First-principles data

Crystal & Space group & Functional & Result \\
\hline
Y$_2$ZrNi$_9$ & R-3m, #166 & r2SCAN & electronic density of states at the Fermi level N(E$_F$) 0.90 per eV per atom \\
MnFe$_2$Sn$_3$ & Cmmm, #65 & r2SCAN & real relative permittivity (n² − k²) at 633 nm -1.5; imaginary part of the dielectric function at 633 nm 19 \\